Simulation summary

| crystal | symmetry | observed | theory | result |
|---|---|---|---|---|
| alpha-Y2Si2O7 | - | Y2Si2O7 (phase not stated): refractive index 1.744 (at 589 nm, greatest principal value) | r2SCAN meta-GGA | lowest ω_opt(Γ) (< 0 if imaginary) 54.62 cm⁻¹; average electronic part of the relative permittivity 3.286; polarization-averaged long-wavelength refractive index 1.813 |
| CdNa2STe | P3m1, no. 156 | - | PBEsol+D3 | lowest ω_opt(Γ) (< 0 if imaginary) 82.25 cm⁻¹ |